Simulation summary

Co$_3$Lu [#166] by vdW-DF3-opt2 -> Lu spin moment 0.15 μB, Co spin moment 1.47 μB
Lu [#194] by OFR2 -> Lu spin moment 0.00 μB